O-site N near the a-Al₂O₃/a-InGaZnO₄ interface (1.8 Å deep in the a-InGaZnO₄ layer measured from interface 2, bonded to 2 In and 2 Zn) was studied in HSE06 (remark: one site in one model; a metastable level; this method missed its lab check), where its +1/0 trap level above the valence band edge of amorphous InGaZnO₄ equals 1.60 eV, its depth of the (+1/0) defect level below the conduction band edge of amorphous InGaZnO₄ equals 1.02 eV, its +1/0 trap level above the valence band edge of amorphous Al₂O₃ equals 1.49 eV, its depth of the (+1/0) defect level below the conduction band edge of amorphous Al₂O₃ equals 3.95 eV, its 0/-1 trap level above the valence band edge of amorphous InGaZnO₄ equals 1.61 eV and its depth of the (0/-1) defect level below the conduction band edge of amorphous InGaZnO₄ equals 1.02 eV. O-site N near the a-SiO₂/a-InGaZnO₄ interface (3.0 Å from interface 1 on the amorphous InGaZnO₄ side) was studied in HSE06 (remark: one site in one model; a metastable level; includes a wider rearrangement of the stack; its depth differs with its charge; this method missed its lab check), where its +2/+1 trap level above the valence band edge of amorphous InGaZnO₄ equals 1.24 eV. Within r2SCAN, Hf-site Ga near the a-HfO₂/a-InGaZnO₄ interface (a-HfO₂ side, 5.9 Å from interface 2, site with 7 O nearest neighbors) (remark: one site in one model; the glass itself may hold the carrier; involves a charge at which the stack's own anions bond to each other; the same calculation in HSE06 missed its lab check) is found to have a +1/-1 trap level above the valence band edge of amorphous InGaZnO₄ of 0.63 eV.